Simulation summary

formula	symmetry	system	theory	remark	result
amorphous In-Zn mixed oxide with a molar In-to-Zn ratio of 1:5	-	Zn atom (with a share of the trapped electrons; neighbours O at 1.94, 1.95 and 2.07 Å; nearest metal Zn at 2.42 Å; 4.34 Å from the defect) at interstitial H (charge -1; as a hydroxyl; nearest metals Zn at 2.4 Å, Zn at 2.4 Å, In at 2.6 Å, Zn at 2.7 Å and In at 2.9 Å)	HSE06 on r²SCAN geometries	such values missed their lab check; a learned potential made the glass; it may ionize in a larger cell; metals trap two of the electrons, and in HSE06 such forms are almost never as stable as charge +1	quadrupole coupling C_Q of ⁶⁷Zn -22.5 MHz; field-gradient asymmetry η 0.38
aqueous cleavage of the Si-As bond of SiH2(OH)-AsH2 (a cluster model of arsenic-doped silicon) by HF2⁻ with NH4⁺	-	explicit solvation by 3 extra waters, 1 molar etchant in preassociated form, associative channel	PBE0-D3(BJ)/SMD//B3LYP-D4	this method missed its lab check; the change with temperature is unreliable	log10 of the Eyring rate per bond in s⁻¹ (80 °C, 1 mol/L of preassociated etchant) 4.0
titanium silicide TiSi$_2$	Fddd, no. 70	calcium diffusion via vacancies, replacing silicon, with a silicon-site vacancy as its partner, axes labelled in order of increasing length a, b, c	optB86b-vdW on r²SCAN geometries	the same calculation in r2SCAN missed its lab check	activation energy of diffusion at a fixed vacancy concentration 0.34 eV
Si(111) with a full top-site H termination (one H per top Si atom) after adsorbing 2.6 HCl per nm²	-	reaction HCl(g) → HCl(surface, split or whole), 1.15 nm^2 surface supercell	RPA@PBEsol//r²SCAN+rVV10	r2SCAN+rVV10 missed its lab check on metals; a rebuilt layer, which a real surface needn't reach	mean reaction energy (from zero up to this coverage) -0.53 eV